Crystal  Space group  Functional  Result
Li6Ce4F19  I23  r²SCAN+U  volume 11.1 Å³/atom
CuAu2F12  C2/c  r²SCAN+U  nearest neighbours (Au–F) 1.88 Å; nearest neighbours (Cu–F) 1.94 Å